{"formula": "TiSnS2Te2", "sg": "P3m1", "case": "on the lattice of ZrSnS2Te2", "xc": "rVV10", "average DOS within approximately ±0.2 eV of the Fermi level [states/eV per atom]": 0.330}
{"formula": "NaBrF4", "sg": "I-4", "xc": "DFT (PBEsol)", "remark": "doubtful", "density [g cm⁻³]": 2.466, "a-axis lattice constant [Å]": 7.264, "length of lattice vector c [Å]": 4.565}
{"formula": "B₄N₂PAs", "sg": "R3m, no. 160", "case": "-1.5% uniaxial strain along [0001], other dimensions held", "xc": "DFT (PBEsol)", "average DOS within approximately ±0.2 eV of the Fermi level [states/eV per atom]": 0.037, "strain energy [meV atom⁻¹]": 3.668, "uniaxial stress σ (positive in tension) [GPa]": -8.828}
{"formula": "CdGa₄Bi₄Se", "sg": "R3m, no. 160", "xc": "MACE-MPA-0 (machine-learned potential)", "elastic tensor component C44 [GPa]": 14.03, "Hill-averaged Poisson ratio": 0.326, "polycrystalline longitudinal sound velocity [km/s]": 3.077, "transverse elastic wave velocity in the polycrystal [km/s]": 1.563, "Debye temperature from elastic constants [K]": 164.2}
{"formula": "SrRh₂B₂N", "sg": "I4/mmm, no. 139", "xc": "r2SCAN meta-GGA", "average volume per atom [Å3/atom]": 12.5}
{"formula": "La₅Te", "sg": "P4/mmm, no. 123", "case": "on the lattice of Y5Te", "xc": "r2SCAN meta-GGA", "c-axis resistivity–mean free path product [10⁻¹⁶ Ω m²]": 19.68}
{"formula": "Hf4PtPd", "sg": "P4/mmm", "xc": "PET-MAD-S 1.6 (machine-learned potential)", "minimum optical phonon frequency ω_min at the Γ point (imaginary modes negative) [1/cm]": 58.05}
{"formula": "SnBr₂I₂", "sg": "C2/c, no. 15", "case": "at 4.5 GPa", "xc": "PBEsol+D3(BJ)", "average volume per atom [Å3/atom]": 29.4}
{"formula": "LuLi₅F₈", "sg": "I4̄m2, no. 119", "xc": "SevenNet-l3i5 (machine-learned potential)", "bulk modulus K [GPa]": 71}
{"formula": "ScFe₂In", "sg": "Fm3̄m, no. 225", "xc": "HSE06 hybrid DFT", "remark": "doubtful: it includes the strain energy of another functional's geometry", "ΔHf [eV per atom]": 0.19}
{"formula": "Mg₆GeO₈", "sg": "Fm3̄m, no. 225", "case": "at 6 GPa", "xc": "r2SCAN meta-GGA", "minimum optical phonon frequency ω_min at the Γ point (imaginary modes negative) [1/cm]": 225.9, "average κL at 300 K [W/mK]": 21.23, "isotropic average of the lattice thermal conductivity tensor at 300 K in the absence of isotopic disorder [W/mK]": 22.07}
{"formula": "L12 Cu₃Pt", "xc": "PET-OMAD-S (machine-learned potential)", "remark": "without LO-TO splitting", "highest optical phonon frequency at Γ [1/cm]": 234}
{"formula": "Ba₂CoAgC", "sg": "P4/mmm, no. 123", "case": "at 3 GPa", "xc": "MACE-MPA-0 (machine-learned potential)", "average volume per atom [Å3/atom]": 24.0}
{"formula": "BaBePH", "sg": "P3m1, no. 156", "xc": "DFT-LDA", "average volume per atom [Å3/atom]": 16.4}
{"formula": "Sr₃PBr₃", "sg": "Pm3̄m, no. 221", "xc": "HISS", "minimum optical phonon frequency ω_min at the Γ point (imaginary modes negative) [1/cm]": 31.99}
{"formula": "LiLa₂NbO₆", "sg": "P2₁/c, no. 14", "case": "+1% biaxial strain in the (001) plane, other dimensions held", "xc": "HSE06 hybrid DFT", "calculated lowest direct bandgap [eV]": 5.160}